Computed values

Formula & Case & Functional & Remark & Result \\
\hline
amorphous HfO2 with 6.7 OH per nm² & reaction O-H* + HfCp(OMe)3 → O-Hf(OMe)3* + CpH (HfCp(OMe)3 = (cyclopentadienyl)trimethoxohafnium) at a full inhibitor layer of acetic acid (bound by AcOH + OH* → C2H3O2* + H2O; 6.7 per nm²), less one molecule per cell,, 1.19 nm² cell & ωB97M-V//r2SCAN+rVV10 & not checked against measurements; a surface atom is drawn up, over an unknown barrier; one patch of a glass that a learned potential made & energy change of reaction from isolated reactants to adsorbed products -0.60 eV; reaction energy including product desorption, relative to the separated reactants -0.44 eV \\
bare TiN(100) & reaction EtI → C2H4I* + H* (by C-H scission, with the H going to the surface's N; EtI = iodoethane), 1.16 nm² cell & rev-vdW-DF2//r2SCAN+rVV10 & r2SCAN+rVV10 missed its lab check on barriers; a lower path may exist & E$_{TS}$ − E$_{IS}$, with the adsorbed state as initial state (IS) 1.12 eV; E$_{TS}$ − E(separated reactants) 0.52 eV \\